Computed values

TiSi (No. 65), (100) slab, 9.0-Å-thick slab | PBE | work function 3.87 eV
ordered Hf₀.₅Zr₀.₅Se₁.₂₅S₀.₇₅, atomically thin sheet | PET-OMAD-S (machine-learned potential) | energy of mixing from HfZrSe4 and HfZrS4 as such sheets -0.057 meV/atom
akimotoite (MgSiO3) (R-3), (10-11) surface, 11.7 Å film | PBE | theoretical smallest direct gap 3.488 eV; vs experiment: bulk MgSiO3 (enstatite, Pbca): band gap 8.8 eV (300 K, normal-incidence specular reflectance)
ordered MgSn₀.₅Si₀.₅N₂ (No. 82), Sb_Si defect, substituted fraction x = 1/4 | PBEsol (remark: doubtful: it includes the strain energy of another functional's geometry) | substitution energy 5.26 eV
Sc₂O₃ (No. 12), (100) slab, 16.9-Å-thick slab | PBE | theoretical smallest direct gap 3.784 eV; vs experiment: bulk Sc2O3 (cubic, Ia-3): band gap 6.0 eV
rutile GeO₂, (100) slab, 11.1-Å-thick slab | PBE | electron affinity 6.58 eV
Rb8SeS3 (Pm-3m) | PBE | static permittivity 6.6
Nb2CN (R-3m), (11-20) surface, 4.7 Å film | r2SCAN | surface energy 2.97 J/m2
L10 AuCu (P4/mmm), (110) surface, 8.2 Å film | PBE | surface energy 1.10 J/m2
orthorhombic PdS₂ (No. 61) | PBEsol | density of states within about 0.4 eV of the Fermi level 0.120 states/eV per atom
ordered Ti₂In₀.₅Al₀.₅C (No. 187), S_C defect, substituted fraction x = 1/8 | AM05 | density of states within about 0.4 eV of the Fermi level 0.426 states/eV per atom
ordered Hf₀.₅Zr₀.₅O₂ (No. 65), (100) slab, 10.3-Å-thick slab | PBE | electron affinity 4.36 eV
tetragonal SiS2 (I-42d) | PW91 | energy of formation -0.64 eV/atom; vs experiment: SiS2 (Ibam): formation enthalpy -250.6 kJ/mol (298 K)
MoFeAl₆ (No. 12), (010) slab, 9.1-Å-thick slab | SevenNet-l3i5 (machine-learned potential) | surface energy 1.50 J/m2
Cu2ZnZrS4 (I-42m) | PBE | theoretical band gap 1.09 eV
Al₃P₂As (No. 156), (11-20) slab, 7.8-Å-thick slab | PBEsol | surface energy 0.90 J/m2
ordered Cd₀.₈Hg₀.₂Te (No. 82) | PET-MAD-S 1.6 (machine-learned potential) | lowest optical phonon at the zone centre (negative if imaginary) 25.48 cm⁻¹
cubic Ba₂YTaO₆, (110) slab, 12.0-Å-thick slab | r2SCAN | ionization energy 5.42 eV
Ge2Si7C3 (Cm), neutral Si vacancy (site 7 of 7), 36-atom cell | PBE (remark: doubtful) | net spin moment of the cell 0.456 μB | largest spin moment on one atom 0.083 μB
Cs₂SiAs₂ (No. 72), neutral Liᵢ defect, 30-atom cell, chemical potentials of the pure elements | MACE-MPA-0+D3(BJ) (machine-learned potential) | defect formation energy 0.40 eV
CuSc (No. 63), (010) slab, 4.9-Å-thick slab | PET-OMAD-S (machine-learned potential) | surface energy 1.09 J/m2
GeSe₂ (No. 122), P_Se defect, substituted fraction x = 1/16 | RPBE | theoretical widest gap near the Fermi level 1.040 eV | theoretical gap between filled and empty levels 0.512 eV; vs experiment: undoped GeSe2 (amorphous): optical gap 2.2 eV (optical absorption)
Ru₂Cu₃Al₅ (No. 12), (110) slab, 4.0-Å-thick slab | r2SCAN | density of states within about 0.2 eV of the Fermi level 0.524 states/eV per atom
Rb₃Cr₂Cl₉ (No. 194), Re_Cr defect, substituted fraction x = 1/4 | r2SCAN | net spin moment of the cell 11 μB | largest spin moment on one atom 2.650 μB
Ga₂Al₄SbPAs₄ (No. 21) | PBE | hole mass (harmonic mean over directions) 0.190 m_e | shear modulus (Hill average) 38.76 GPa | Young's modulus (Hill average) 96.68 GPa | highest zone-centre vibration of the computed cell 394.3 cm⁻¹ | energy of mixing from GaAl2PAs2 and GaAl2SbAs2 in the I-4m2 structure 3.619 meV/atom | Poisson's ratio (Hill average) 0.247
ordered GaSe₀.₅S₀.₅ (No. 164), atomically thin sheet, 2 ML | PBE+D3 | theoretical band gap 1.68 eV
ScZrGa₂Ge₂ (No. 38), (010) slab, 5.8-Å-thick slab | r2SCAN | surface energy 1.25 J/m2
FeB-type YNi, La_Y defect, substituted fraction x = 1/16 | PBEsol | substitution energy 0.35 eV
Ba2TiSnO6 (Fm-3m) | PBEsol | energy of formation -2.75 eV/atom
Co₂Ag₂Al₃ (No. 8), (010) slab, 5.7-Å-thick slab | SCAN (remark: doubtful: it includes the strain energy of another functional's geometry) | surface energy 1.87 J/m2
Mg₃F₂Br₄ (No. 139) | PET-MAD-S 1.6 (machine-learned potential) | energy of formation -2.31 eV/atom
NbSi₃C₄ (No. 156), neutral V_Si defect (site 3 of 3), calculated in a cell of 32 atoms | optB88-vdW | density of states within about 0.4 eV of the Fermi level 0.282 states/eV per atom